Formula; Case; Method; Remark; Enthalpy at 298 K relative to the separated reactants [kJ/mol]
reactant complex (RC) of the protolysis In(CH₃)Cl₂(g) + HCl(g) → InCl₃(g) + CH₄(g); singlet spin state; PW6B95-D3(BJ)//ωB97X-D3(BJ); not checked against measurements; -25.5
product complex of the gas-phase silylation Ru(CH2CHCH2)2(cod) + Si2H6 → Ru(CH2CHCH2)(SiH3)(cod) + SiH3CH2CHCH2; "singlet; cod: 1,5-cyclooctadiene"; PW6B95-D3(BJ)//ωB97X-D3(BJ); not checked against measurements; -34.0
reactant complex of the gas-phase ligand exchange Ru(acac)2(CO)2 + Al(CH3)3 → Ru(acac)(CH3)(CO)2 + Al(acac)(CH3)2; "singlet; acac: acetylacetonate"; PW6B95-D3(BJ)//ωB97X-D3(BJ); not checked against measurements; -76.7
the product complex of the gas-phase silylation Pt(CH3)2(cod) + Si2Cl6 → Pt(SiCl3)(CH3)(cod) + SiCl3CH3; "singlet; cod: 1,5-cyclooctadiene"; r2SCAN-D4//ωB97X-D3(BJ); not checked against measurements; -167.6
reactant complex of the gas-phase ligand exchange MoO2(acac)2 + Al(CH3)3 → MoO2(acac)(CH3) + Al(acac)(CH3)2; "singlet; acac: acetylacetonate"; PW6B95-D3(BJ)//ωB97X-D3(BJ) (ωB97X-V for some structures); not checked against measurements; -104.9
intermediate of the gas-phase ligand exchange MoO2F2 + Al(N(CH3)2)3 → MoO2(N(CH3)2)F + Al(N(CH3)2)2F; S = 0, new bonds formed and old bonds not yet broken; ωB97M-V//ωB97X-D3(BJ); not checked against measurements; -178.6
ligand-exchange intermediate for IrF₆(g) + Ga(CH₃)₃(g) → Ir(CH₃)F₅(g) + Ga(CH₃)₂F(g); quartet, whose only reacting bonds are the old Ir-F and the new Ga-F; PBE0-D3(BJ)//ωB97X-D3(BJ); "not checked against measurements; strong spin-orbit coupling is left out"; -158.9
product complex of the gas-phase protolysis Ru(CH2CHCH2)2(cod) + HI → Ru(CH2CHCH2)(cod)I + CH3CHCH2; "singlet; cod: 1,5-cyclooctadiene"; PW6B95-D3(BJ)//ωB97X-D3(BJ); not checked against measurements; -94.3
entrance-channel complex of the gas-phase TaH(CH₃O)₄ + BH₃ → TaH₂(CH₃O)₃ + BH₂OCH₃ exchange reaction; singlet spin state; ωB97M-V//ωB97X-D3(BJ); not checked against measurements; -158.0
the product complex of the gas-phase abstraction Ga(CH3)3 + O → Ga(CH2)(CH3)2 + OH; triplet; r2SCAN-D4//ωB97X-D3(BJ); not checked against measurements; -202.1
the product complex of the gas-phase protolysis MnCp2 + HBr → MnCpBr + CpH; sextet; ωB97M-V//ωB97X-D3(BJ); "not checked against measurements; a ground state's spin is unsure"; -98.6
reactant-side complex along the gas-phase abstraction path from Al(C₂H₅)₃ + CF₃ to Al(CH₃CH)(C₂H₅)₂ + CHF₃; spin-1/2 state; PW6B95-D3(BJ)//ωB97X-D3(BJ); not checked against measurements; -80.4
entrance-channel complex of the gas-phase In(C₂H₅)(CH₃)₂ + Zn(C₂H₅)₂ → In(C₂H₅)₂(CH₃) + Zn(C₂H₅)(CH₃) exchange reaction; singlet spin state; r2SCAN-D4//ωB97X-D3(BJ); not checked against measurements; -32.9
the reactant complex of the gas-phase reaction HfI4 + Si(OH)(CH3)(OSiH3)2 → Hf(OSi(CH3)(OSiH3)2)I3 + HI; "singlet; second reactant: a molecular model of a silanol beside a methyl; surface modeled: a low-k organosilicate"; ωB97M-V//ωB97X-D3(BJ); not checked against measurements; -93.0
post-reaction complex of the abstraction ReCl₅ + SiCl₃ → ReCl₄ + SiCl₄ in the gas phase; 2S + 1 = 4; r2SCAN-D4//ωB97X-D3(BJ) (ωB97X-V for some structures); "not checked against measurements; strong spin-orbit coupling is left out"; -191.3
entrance-channel complex of the gas-phase NbH₃F₂ + AlH₃ → NbH₄F + AlH₂F exchange reaction; singlet spin state; PBE0-D3(BJ)//ωB97X-D3(BJ); not checked against measurements; -117.7